Simulation summary

crystal, case, theory, remark, "segregation energy at the most stable site, relative to a substitutional site in bulk Mo (negative = favorable segregation) [eV]"
"As in bcc Mo at the Σ = 3 symmetric tilt boundary, GB plane (111), rotation axis [1-10]", solute concentration at the boundary of 1 atom/0.69 nm², PBEsol, the same calculation in r2SCAN missed its lab check, -1.09